DFT results

## rutile SnO2, Ca replacing Sn, charge 0, spin 1, about C2v symmetry, nucleus: Sn with 6 O at 2.00 to 2.09 Å, 3.67 Å from the atom with the most spin, mean of 4 alike
r²SCAN on HSE06 geometries results
remark: the isotropic part lacks core polarization
a_iso(¹¹⁹Sn): 17.0 MHz
anisotropic part (A∥ − a)/2 of the ¹¹⁹Sn hyperfine interaction: -0.53 MHz